First-principles data

formula  space group  case  functional  remark  result
ScGaGeSiO₇  P1  -3% biaxial strain in the (001) plane, other dimensions held  optB88-vdW  -  hole effective mass m_h* harmonically averaged over directions 1.692 m_0
ordered Ga₀.₅Al₀.₅Sb  P3m1  -1.5% uniaxial strain along [11-20]  PBE+D3  -  hole effective mass m_h* harmonically averaged over directions 0.101 m_0
AgNaClBr  P3m1  -  PBEsol  doubtful  hole effective mass m_h* harmonically averaged over directions 1.005 m_0
SnGeO₃  C2/m  +0.75% biaxial strain in the (001) plane  r2SCAN+rVV10  -  hole effective mass m_h* harmonically averaged over directions 0.436 m_0; ΔE vs. the undeformed cell 0.695 meV atom⁻¹; average in-plane stress (σ_xx + σ_yy)/2 (tensile > 0) 1.348 GPa